Pd2Si in P-62m, Re on Pd's site, the lowest of the inequivalent sites, rich limits set by the pure elements or spontaneous vacancies, ignoring other compounds | optB86b-vdW on r²SCAN geometries (remark: not checked against measurements) | solution energy of Re under Pd-rich conditions, relative to bulk Re 2.29 eV | solution energy of Re under Si-rich conditions, relative to bulk Re 1.27 eV
Cu in Fm$\bar{3}$m, substitutional Co-F pair (both on Cu sites), 108-site cell, d$_{pair}$ = 2.09 Å, site-to-site distance 2.53 Å, 4 host neighbors in common | r²SCAN | V$_{rel}$(pair) − ΣV_rel(isolated defects) 0.2 Å^3 | largest displacement among the host lattice atoms 0.07 angstrom | partial charge on cobalt from Bader analysis 0.33 e | minimum Co-Cu distance 2.51 angstrom | offset Δr(Co) from the lattice site 0.02 angstrom | partial charge on fluorine from Bader analysis -0.75 e
3C-SiC, substitutional Co impurity at the Si site, spin-polarized, total moment 3 μB at charge state 0 and 4 μB at charge state -1, not the lowest-energy structure but a metastable one at charge state 0 | r²SCAN (remark: a lower electronic state was found; the spin is unsure; such energies were too low in their lab check) | vertical photoluminescence energy for electron capture at charge 0 0.45 eV | vertical photoionization energy for electron emission from charge state -1 1.09 eV | photon energy of vertical emission on hole capture at charge -1, if radiative 0.63 eV | vertical photoionization energy for hole emission from charge state 0 1.28 eV
In-Ga-O in the amorphous phase (In:Ga at. ratio 1:5), O atom (bonded to 3 Ga; 3.70 Å from the defect) at interstitial H (charge -1; as H on metal; nearest metals Ga at 1.5 Å, In at 2.2 Å, Ga at 2.7 Å, Ga at 3.1 Å and Ga at 3.2 Å) | r²SCAN (remark: not checked against measurements; a learned potential made the glass; usually not the lowest form at this charge; without the cell's charged background, about 0.2 eV higher per unit of positive charge; with the core hole its sign may differ) | O 1s binding energy shift in the initial-state approximation, relative to the O mean in the pristine film -0.13 eV | O 1s binding energy shift without final-state effects, relative to the same atom in the absence of the defect -0.41 eV
rock-salt MgO, substitutional vanadium impurity at the Mg site, net magnetization 1 μB (q = +2), 2 μB (q = +1) | DD-r²SCAN (remark: such values missed their lab check) | energy released on relaxing charge state +2 from the equilibrium geometry of charge state +1 to its own 1.36 eV | Huang–Rhys factor in charge state +2, starting from the geometry of charge state +1 17 | effective phonon energy ħΩ in charge state +2, along the +2/+1 configuration coordinate 76 meV | energy released on relaxing charge state +1 from the equilibrium geometry of charge state +2 to its own 1.40 eV | Huang–Rhys factor in charge state +1, starting from the geometry of charge state +2 18 | effective phonon energy ħΩ in charge state +1, along the +2/+1 configuration coordinate 71 meV
Ni/Si-terminated NiSi(010) with one Si atom 5.0 Å below the surface replaced by Mo, lattice parameters b < a < c | BEEF-vdW on rescaled rev-vdW-DF2 geometries (remark: the same calculation in rev-vdW-DF2 missed its lab check on pure metals) | substitution energy of Mo for Si relative to bulk Mo and bulk Si 2.79 eV
shorted capacitor of polar (Pca21) Hf0.5Zr0.5O2 (001) on Ti-ended TiN(111) and under Mo(110), 8 cation planes thick, ordered alloy, rock-salt TiN and bcc Mo strained to fit the film, abrupt single-domain model, polarization counted from cubic fluorite, at the bottom electrode | TASK on r²SCAN+rVV10 geometries (remark: the same calculation in r2SCAN+rVV10 missed its lab check; includes any change in the interface's bonding) | change in electron Schottky barrier height on polarization reversal (P away from minus toward the electrode) 0.74 eV
NH$_{2}$/NH-terminated β-Si$_{3}$N$_{4}$(0001) (6.0 and 6.0 nm⁻², respectively), reaction B-N-H* + AlCl3 → B-N-AlCl2* + HCl (next cycle's ligand exchange; following N-H* + BCl3 → N-BCl2* + HCl and then N-BCl2* + NH3 → N-BCl(NH2)* + HCl and then N-BCl(NH2)* + NH3 → N-B(NH2)2* + HCl; the grafted B is bonded to one NH of the surface), periodic cell with a 1.50 nm² cross section | r²SCAN+rVV10 | vacuum-aligned highest occupied eigenvalue of the initial slab -4.30 eV | lowest unoccupied energy level of the starting slab with respect to vacuum -0.56 eV | outward dipole moment of the cell at the transition state relative to the unreacted surface -2.13 e Å
Ga-Zn-O in the amorphous phase (Ga:Zn at. ratio 1:2), O atom (bonded to 2 Ga and 1 Zn; 2.73 Å from the defect) at interstitial H (charge -1; as H on metal; nearest metals Zn at 1.6 Å, Zn at 2.0 Å, Zn at 2.4 Å, Ga at 2.5 Å and Ga at 2.9 Å) | HSE06 on r²SCAN geometries (remark: such values missed their lab check; a learned potential made the glass; usually not the lowest form at this charge; includes a lasting rearrangement of the glass) | nuclear quadrupole coupling constant C_Q of ¹⁷O 4.98 MHz
alpha-Al$_{2}$O$_{3}$, Zr–N complex (Zr$_{Al}$–N$_{O}$), minimum-energy configuration at every charge state | DD-r²SCAN (remark: not checked against measurements) | Ω$_{rel}$ at q = 0 12.3 Å^3 | strain derivative of the formation energy in charge state 0 under tensile biaxial strain in the (001) plane -373 meV/% | lowest slope of formation energy vs. tensile strain among defect orientations, uniaxial stress along [100], charge 0 -137 meV/% | strain derivative of the defect formation energy for uniaxial stress along [100] (tensile strain positive), charge state 0, maximum over defect orientations -124 meV/%
amorphous In-Ga-Zn-O (In:Ga:Zn = 3:1:1), O atom (bonded to 3 In and 1 Zn; 2.67 Å from the defect) at an O vacancy (charge 0; the missing O was bonded to 3 In and 1 Zn; nearest metals In at 1.8 Å, In at 2.1 Å, Zn at 2.4 Å, In at 2.4 Å and Ga at 2.9 Å) | r²SCAN (remark: not checked against measurements; a learned potential made the glass; with the core hole its sign may differ) | O 1s binding energy shift in the initial-state approximation, relative to the O mean in the pristine film 0.70 eV | O 1s binding energy shift without final-state effects, relative to the same atom in the absence of the defect 0.54 eV
HfSi$_{2}$ in Cmcm, freestanding [100]-oriented nanowire, 0.58 nm in diameter,, 6-atom Hf$_{2}$Si$_{4}$ repeat unit | r²SCAN (remark: magnetic here, unlike the bulk, perhaps spuriously) | mean bond-length relaxation (d$_{relaxed}$ − d$_{ideal}$)/d$_{ideal}$ from the ideal cut -4.9 % | max. NW cross-sectional width (nucleus to nucleus) 3.9 angstrom